First-principles data

With LAK, we obtain for Nb on Al's site in a stack of amorphous Al2O3 between Ru(0001) electrodes (2.1 Å from the electrode's outer plane at interface 1, at a site bonded to 3 O + 2 Ru, 10.5×10¹³ per cm²) (remark: one site in one model; only its sign was checked against measurements) an electron injection barrier shift (positive = EWF increase) of 0.02 eV.

With HSE06, we obtain for a vacancy on an O site in a stack of m-HfO₂(001) with Ti₃AlC(001) electrodes on both sides (in monoclinic HfO₂, 4.3 Å from the outermost electrode layer at interface 2, site with 4 Hf nearest neighbours, areal density 7.5×10¹³ cm⁻²) (remark: one site in one model; includes a false magnetism of the electrode; only its sign was checked against measurements) an electron injection barrier shift (positive = EWF increase) of 0.02 eV.

With r2SCAN, we obtain for an O vacancy in a stack of monoclinic HfO2(010) between Mo(110) electrodes (4.1 Å from the electrode's outer plane at interface 2, in the monoclinic HfO2, at a site bonded to 4 Hf, 9.4×10¹³ per cm²) (remark: one site in one model; only metastable here; only its sign was checked against measurements) an electron injection barrier shift (positive = EWF increase) of 0.03 eV.